When adsorbed atomic O on the (100) surface of TiN (Fm-3m) (unreconstructed, with the step along [010], on the vicinal (501) surface with terraces 10.5 Å wide, one O per 8.4 Å of step, with O at the step, bonded to 1 Ti of the step's foot and 1 Ti of the step's edge) is calculated with r²SCAN+rVV10 on rescaled PBEsol geometries (remark: not checked against measurements; a single point with large forces left, so relaxing it would change the energy), the energy relative to the most stable terrace site is -1.55 eV.

We ran PBEsol on the I adatom on the (111) surface of cubic copper (Cu) (Fm3̄m, #225) (unreconstructed vicinal (557), A-type steps, 12.4 Å terraces, one I per 7.6 Å of step, I in an fcc site at the step, bound to 1 edge and 2 terrace Cu atoms) (remark: not checked against measurements) and found that its energy relative to the most stable terrace site is -0.10 eV.